Simulation summary

Task: estimate the r2SCAN+rVV10 result for monoclinic MgMoSe4 (C2/c).
Answer: minimum distance from Mo to its nearest neighbors 2.301 angstrom and d_max from Mo to its first coordination shell 2.799 angstrom

Q: What does r2SCAN give for wolframite-type MgMoO4 (P2/c)?
A: The minimum distance from Mo to its nearest neighbors is 1.777 angstrom and the d_max from Mo to its first coordination shell is 1.879 angstrom.